DFT results

interstitially incorporated O close to where an amorphous Al2O3 film meets a single layer of MoS2 (0.2 Å into the monolayer MoS2 from interface 1, bonded to 1 S at charge 0, bonded to 1 Al + 1 S at charge -2) was studied in HSE06+D3(BJ) (remark: one site in one model; this method missed its lab check), where its A_iso(95Mo) of the atom with the highest spin population, q = -1 equals 6.4 MHz.
the sulfur-vacancy–fluorine complex near the interface of amorphous-HfO2-capped monolayer MoS2 (within 1L MoS2, 1.5 Å away from interface no. 1) was studied in HSE06+D3(BJ) (remark: one site in one model; this method missed its lab check), where its A_iso(95Mo) of the atom with the highest spin population, q = 0 equals 57.6 MHz.